Simulation summary

Crystal & Space group & Method & Result \\
\hline
PaBrCl3 & C2/m & r²SCAN+rVV10 & energy above the convex hull 4 meV/atom; cohesion energy 4.60 eV per atom; volumetric mass density 5.06 g/cm3; formation energy with SOC -2.136 eV per atom \\
ZnHPO4·H2O & P-1 & r²SCAN+rVV10 & energy above the convex hull 0.0 meV/atom; cohesion energy 4.37 eV per atom; volumetric mass density 3.18 g/cm3 \\